With MS-PBEl, we obtain for a nitrogen substitutional on carbon (next to 3 Hf and 3 V) in Hf$_2$VC$_3$ (hafnium vanadium carbide) (P$\bar{3}$m1, No. 164) (1 of 12 replaced) a near-Fermi-level density of states (DOS, window half-width ≈ 0.4 eV) of 0.324 states/eV per atom.
Calculations on a freestanding sheet of Ta$_2$Mo$_3$S$_{10}$ (tantalum molybdenum sulfide) with HISS+SOC yield a workfunction of 6.27 eV.